DFT results

At the r2SCAN+rVV10 level, a Cl atom (bonded to Hf; one of 3 alike) of intact adsorbed HfCl4 on bare (111) slab of bixbyite-phase In₂O₃ (coverage 0.56 per nm²) (remark: partly dissociated, with a bond stretched by over 18%; at best metastable, as a reacted form is lower) shows a Cl-Hf bond distance of 2.34 Å and a height h above the top non-H atom of the adsorbate-free slab of 2.8 Å.